Simulation summary

At the r²SCAN+rVV10 level, the reaction Al(HCOO)2* + F* → Al vacancy + AlF(HCOO)2(g) at a top Al atom (originally bonded to 5 F) on (01-12) surface of α-AlF3 at its pentacoordinate site (1.92 nm² surface cell) (remark: not checked against measurements; a state may be metastable) shows a desorption energy (E_des) of the etch product of 6.48 eV.